Computed values

## GaGeO3 (P-31m, #162), -3.6% [11-20] uniaxial strain, lateral dimensions fixed
DFT-PBEsol results
computed min. direct gap: 2.797 eV

## RuCo2NiSi8 (P4/mmm, #123), (001) in-plane biaxial strain of +2%
DFT-r2SCAN results
computed E_gap: 0.00 eV

## Ti3Mo3Ge2Si (P-62m, #189)
PET-MAD-S 1.6 (machine-learned potential) results
remark: without LO-TO splitting
highest phonon wavenumber at q = 0 (without LO–TO splitting): 433 cm⁻¹

## Ti4VC4 (I4/m)
DFT-r2SCAN results
mean atomic volume: 11.0 Å3/atom

## chalcopyrite zinc tin nitride (I-42d, #122)
M06-2X results
computed E_gap: 4.35 eV

## SnFe3Ge2 (P6/mmm, #191)
rev-vdW-DF2 results
net magnetic moment μ: 0.67 μ_B/atom

## CuSbS (Pmn2_1, #31)
GAM results
formation enthalpy: 0.09 eV per atom

## ZnY2GeO6 (R-3, #148)
r²SCAN+rVV10 results
formation enthalpy: -2.86 eV per atom